Calculated properties

elementary step Mo(N(CH3)2)4(ads) → Mo(N(CH3)2)3(ads) + N(CH3)2(ads) on an Mo(321) surface precovered by 13.2 O per nm², surface cell area 1.67 nm² by harmonic transition-state theory on RPBE//rev-vdW-DF2 (remark: the layer has a lower arrangement that the search missed) → log10(k1/s⁻¹), forward step, T = 200 °C 12.7, log10(k1/s⁻¹), forward step, T = 300 °C 12.7, log10(k1/s⁻¹), forward step, T = 400 °C 12.7, log10 of the reactive sticking probability at 300 °C, assuming no blocking by the layer -10.2
the reaction N2H4* + O* → NH2NH* + OH* on Ru(0001) precovered with 5.9 O per nm², 1.02 nm² cell by harmonic transition-state theory on rev-vdW-DF2 (remark: this method missed its lab check on clean surfaces' barriers) → log10 of the forward rate coefficient in s⁻¹ per surface site at 200 °C, for unit coverages of the reactants 9.8, log10 of the forward rate coefficient in s⁻¹ per surface site at 300 °C, for unit coverages of the reactants 10.3
the reaction Rh(CH2CHCH2)(CO)2* + O* → Rh(CO)2* + CH2CH(CH2)O* on Rh(211) precovered with 7.5 O per nm², 1.07 nm² cell by harmonic transition-state theory on optB88-vdW//rev-vdW-DF2 (remark: the same calculation in rev-vdW-DF2 missed its lab check on clean surfaces' barriers; the layer rearranges into a higher form than its reference, and a lower one may exist; the barrier may be too low, as DFT didn't follow the whole path; DFT didn't follow the whole path; may be too fast, as any rise to the separated fragments isn't counted) → log10 of the forward rate coefficient in s⁻¹ per surface site at 200 °C, for unit coverages of the reactants -4.9, log10 of the forward rate coefficient in s⁻¹ per surface site at 300 °C, for unit coverages of the reactants -1.9, log10 of the forward rate coefficient in s⁻¹ per surface site at 400 °C, for unit coverages of the reactants 0.2
dissociation of adsorbed Al(CH3)2Cl into adsorbed Al(CH3)Cl and CH3 on Al-terminated Al3Ti(110) with 8.6 preadsorbed Br atoms per nm², surface cell area 1.4 nm² by harmonic transition-state theory on rev-vdW-DF2 (remark: this method missed its lab check on clean surfaces' barriers; the surface itself rearranges; the layer rearranges into a lower form than its reference; the layer has a lower arrangement that the search missed; counts from the reactant's rearranged layer; the top may be too high, as its layer is in a higher form than the reactant's; may include a further rebuilding of the surface; a lower path, on which other bonds change too, may exist; only an estimate, as no saddle converged; may be too fast, as any rise to the separated fragments isn't counted) → log10(k1/s⁻¹), forward step, T = 200 °C -34.4, log10(k1/s⁻¹), forward step, T = 300 °C -26.4, log10(k1/s⁻¹), forward step, T = 400 °C -20.8
reaction RuF* → Ru* + F* on Ru/Si-terminated CsCl-type RuSi(110) precovered with 4.1 F per nm², surface cell area 0.97 nm² by harmonic transition-state theory on optB88-vdW//rev-vdW-DF2 (remark: the same calculation in rev-vdW-DF2 missed its lab check on clean surfaces' barriers; the surface itself rearranges) → log10(k1/s⁻¹), forward step, T = 200 °C 3.5, log10(k1/s⁻¹), forward step, T = 300 °C 5.0, log10(k1/s⁻¹), forward step, T = 400 °C 6.1, log10 of the reverse rate constant in s⁻¹ at 300 °C, per site at unit coverages 6.0
reaction Cu(P(CH3)3)(acac)* → Cu(acac)* + P(CH3)3* on Al-terminated θ-CuAl2(001) precovered with 16.4 H per nm², 1.83 nm² cell, acac: acetylacetonate by harmonic transition-state theory on r2SCAN+rVV10//rev-vdW-DF2 (remark: the same calculation in rev-vdW-DF2 missed its lab check on clean surfaces' barriers; the surface itself rearranges; a bond is so stretched that an adsorbate may be little more than its pieces; the layer rearranges into a higher form than its reference, and a lower one may exist; an adsorbed state may be short-lived; it may split as it lands; the saddle has no imaginary mode on a rigid slab; may include a further rebuilding of the surface; may be too fast, as any rise to the separated fragments isn't counted) → log10(k1/s⁻¹), forward step, T = 200 °C 0.9, log10(k1/s⁻¹), forward step, T = 300 °C 2.9, log10(k1/s⁻¹), forward step, T = 400 °C 4.2
decomposition of adsorbed Hf(HI)NI to adsorbed HfNI and adsorbed HI on Hf/N-terminated HfN(100) by harmonic transition-state theory on RPBE//rev-vdW-DF2 (remark: a lower path, on which other bonds change too, may exist; freeing the products takes more than this barrier; the saddle is mainly another motion than the bond's breaking; a reactant or product has no intact minimum) → log10(k1/s⁻¹), forward step, T = 200 °C 9.0, log10(k1/s⁻¹), forward step, T = 300 °C 9.7, log10(k1/s⁻¹), forward step, T = 400 °C 10.1
cyclo[CCHCHCHCH](ads) → cyclo[CCCHCHCH](ads) + H(ads) on Si/Ti-terminated TiSi2(131) (C54 structure, axes a < b < c) by harmonic transition-state theory on r2SCAN+rVV10//rev-vdW-DF2 (remark: the same calculation in rev-vdW-DF2 missed its lab check on barriers) → log10(k1/s⁻¹), forward step, T = 200 °C 4.9, log10(k1/s⁻¹), forward step, T = 300 °C 6.4, log10(k1/s⁻¹), forward step, T = 400 °C 7.4, log10 of the reverse rate constant in s⁻¹ at 300 °C, per site at unit coverages 5.4
CH2CHCHCCH2* → CH2CCHCCH2* + H* step on the (001) face of Al/Cu-terminated η2-CuAl, indexed with b < c < a by harmonic transition-state theory on RPBE//rev-vdW-DF2 → log10(k1/s⁻¹), forward step, T = 200 °C -1.6, log10(k1/s⁻¹), forward step, T = 300 °C 1.0, log10(k1/s⁻¹), forward step, T = 400 °C 2.8, log10 of the reverse rate constant in s⁻¹ at 300 °C, per site at unit coverages 5.8, log10 of the reactive sticking probability at 300 °C -6.4
(chd)Ir* -> (cyclo[CH2CHCHCHCHCH])Ir* + H* on iridium(211), chd: 1,3-cyclohexadiene by harmonic transition-state theory on rev-vdW-DF2 (remark: this method missed its lab check on barriers; the barrier may be far too high, as the path may not begin at the reactant's lowest pose) → log10(k1/s⁻¹), forward step, T = 200 °C 10.0, log10(k1/s⁻¹), forward step, T = 300 °C 10.5, log10(k1/s⁻¹), forward step, T = 400 °C 10.9, log10 of the reverse rate constant in s⁻¹ at 300 °C, per site at unit coverages 4.6
SiCl3OH* → SiCl2OH* + Cl* on the Mo/Si-terminated (110) surface of tetragonal MoSi2 by harmonic transition-state theory on r2SCAN+rVV10//rev-vdW-DF2 (remark: the same calculation in rev-vdW-DF2 missed its lab check on barriers) → log10(k1/s⁻¹), forward step, T = 200 °C 12.4, log10(k1/s⁻¹), forward step, T = 300 °C 12.4, log10(k1/s⁻¹), forward step, T = 400 °C 12.4, log10 of the reverse rate constant in s⁻¹ at 300 °C, per site at unit coverages 8.6, log10 of the reactive sticking probability at 300 °C 0.0
reaction Ru(CH3C(O)CC(CH3)O)(acac)* → Ru(acac)* + CH3C(O)CC(CH3)O* on Al-terminated RuAl(100), acac: acetylacetonate by harmonic transition-state theory on rev-vdW-DF2 (remark: this method missed its lab check on barriers) → log10(k1/s⁻¹), forward step, T = 200 °C 0.2, log10(k1/s⁻¹), forward step, T = 300 °C 2.6, log10(k1/s⁻¹), forward step, T = 400 °C 4.3, log10 of the reverse rate constant in s⁻¹ at 300 °C, per site at unit coverages 5.9
SiCl2CH2CHCH2_ad → CH2CHCH2_ad + SiCl2_ad on NiSi(010) (Ni/Si-term., b < a < c) by harmonic transition-state theory on RPBE//rev-vdW-DF2 (remark: the saddle has no imaginary mode on a rigid slab) → log10(k1/s⁻¹), forward step, T = 200 °C 0.2, log10(k1/s⁻¹), forward step, T = 300 °C 2.3, log10(k1/s⁻¹), forward step, T = 400 °C 3.9, log10 of the reverse rate constant in s⁻¹ at 300 °C, per site at unit coverages 2.5
reaction ZrCpCl* → ZrCl* + (Cp)* on Al-terminated D023-ZrAl3(110) by harmonic transition-state theory on optB88-vdW//rev-vdW-DF2 (remark: the same calculation in rev-vdW-DF2 missed its lab check on barriers; a much lower path may exist; DFT didn't follow the whole path) → log10(k1/s⁻¹), forward step, T = 200 °C -3.8, log10(k1/s⁻¹), forward step, T = 300 °C -0.8, log10(k1/s⁻¹), forward step, T = 400 °C 1.4, log10 of the reverse rate constant in s⁻¹ at 300 °C, per site at unit coverages 7.6
Nb(CH3)3Cl2* dissociation into Nb(CH2)(CH3)2Cl2* and H* on Si-terminated NbSi2(10-12) with 7.8 preadsorbed Cl atoms per nm², surface cell area 1.53 nm² by harmonic transition-state theory on r2SCAN+rVV10//rev-vdW-DF2 (remark: the same calculation in rev-vdW-DF2 missed its lab check on clean surfaces' barriers; the surface itself rearranges; an adsorbed state may be short-lived; the layer has a lower arrangement that the search missed; the layer rearranges into a higher form than its reference, and a lower one may exist; may be too fast, as any rise to the separated fragments isn't counted) → log10(k1/s⁻¹), forward step, T = 200 °C -11.2, log10(k1/s⁻¹), forward step, T = 300 °C -7.9, log10(k1/s⁻¹), forward step, T = 400 °C -5.6
surface SiH3N(CH3)2 splitting into N(CH3)2 and SiH3, all adsorbed, on Co/Si-terminated CoSi(100) precovered with 4.3 PF3 per nm², surface cell area 1.17 nm² by harmonic transition-state theory on optB88-vdW//rev-vdW-DF2 (remark: the same calculation in rev-vdW-DF2 missed its lab check on clean surfaces' barriers; an adsorbed state may be short-lived; only an estimate, as no saddle converged; may be too fast, as any rise to the separated fragments isn't counted) → log10(k1/s⁻¹), forward step, T = 200 °C -12.7, log10(k1/s⁻¹), forward step, T = 300 °C -8.6, log10(k1/s⁻¹), forward step, T = 400 °C -5.7